Q: What does HSE06 ΔSCF on r²SCAN geometries give for the (V_Zr + V_O) complex in monoclinic ZrO2 (space group P21/c) (charge -2, on the O site with 3 Zr at 2.05 to 2.16 Å, atom: Zr with 6 O at 1.93 to 2.27 Å, 2.3 Å from the defect) (remark: such values missed their lab check, which had only other elements)?
A: The core-level Zr 3d binding-energy shift (relative to the perfect crystal) is -0.45 eV.